Simulation summary

r2SCAN+rVV10 run on clean (-111) face of HfO2 in the monoclinic phase, surface Hf atom (bonded to 6 O, and to F of the adsorbate; 0.8 Å below the adsorbate-free surface's top heavy atom) beside reacted ClF3 (split into ClF (on O) and 2 × F (on Hf)), coverage 0.76 per nm² (remark: other products may be lower) finished: minimum Hf–O bond length = 1.98 Å, longest Hf–O bond = 2.29 Å, Hf(surface)-F(adsorbate) bond distance = 2.38 Å